- the reaction SiHCl3* → SiHCl2* + Cl* on Rh(211): RPBE//rev-vdW-DF2 (remark: it probably has a faster way to split; the saddle is mainly another motion than the bond's breaking; further bonds break past the saddle; the reactant is unbound in this method, so this means little) activation barrier from the adsorbed reactant 0.27 eV
- silicon (Si) (space group Fd-3m), cleavage fracture on a (111) plane decorated with As_Si substitutional defects, 1.95 As per nm² or 1 per 4 primitive cells of the plane, neutral cell, cut between atomic planes 2.36 Å apart: r2SCAN (remark: not checked against measurements; may depend on the slab's thickness; less certain, as the guest may lift the face's reconstruction) change in the relaxed work of separation per As atom (its segregation energy from the crystal to the new surface, negative if it embrittles) -1.65 eV, relative change in the relaxed work of separation (from the pure crystal's) -17.0 %, relaxed work of separation (both faces together) 2.51 J/m²
- gas-phase ion-pair formation e⁻ + Hhfac → CF3CCHC(O)CF3⁺ (rearranged) + OH⁻ + e⁻, parent molecule: hexafluoroacetylacetone (enol): PBE0-D3(BJ)//ωB97X-D3(BJ) (remark: not checked against measurements) thermochemical threshold energy at 0 K 11.98 eV
- a regular In-O bond near the interface of amorphous SiO2 on amorphous InGaZnO4 (model 2), 0.4 Å into the amorphous SiO2 from interface 1, total charge 0, reaction: among the atoms of In-O + HCl, a step that breaks In-O, In-O and In-O and forms In-O, In-O, In-Cl and Zn-O: HISS (remark: one path at one site in one model; a more direct path may be much lower; an end point may not be fully relaxed; may include a change elsewhere in the stack; more than one step, with one saddle converged; not checked against measurements) energy of the transition state relative to the neutral site alone and HCl in the gas 1.63 eV
- the aqueous equilibrium [MoO2F3(H2O)]⁻ ⇌ [MoO2F3(OH)]²⁻ + H⁺: ωB97M-V/SMD//B3LYP-D4 with 12 explicit outer waters (remark: this method missed its lab check; the method's mean absolute error on like measurements is 1.6 log units) pKa at 25 °C 6.7, standard Gibbs energy of reaction at 25 °C 38.5 kJ/mol
- AlAs (space group F-43m), slip by 1/2[1-10] on (111), in the shuffle set, with 10×10²⁰ free holes per cm³: PBEsol on r²SCAN geometries (remark: not checked against measurements) unstable stacking fault energy (also relaxed sideways) 845 mJ/m²
- amorphous HfO2 with 6.7×10¹⁴ OH/cm², reaction O-H* + HfI4 → O-HfI3* + HI at a full inhibitor layer of ethanol (bound by EtOH + OH* → C2H5O* + H2O; 5.9 per nm²), 1.19 nm² cell: optB88-vdW//r²SCAN+rVV10 (remark: not checked against measurements; one patch of a glass that a learned potential made) reaction energy (from the separated reactants to the adsorbed products) 0.23 eV
- tetragonal (P42/nmc) phase of ZrO2 with cation-site Al on 6.25% of cation sites and anion-site F on 3.12% of anion sites, stress-free, one quasi-random Zr30Al2O62F2 cell: LDA (remark: not checked against measurements) mean optical permittivity 5.37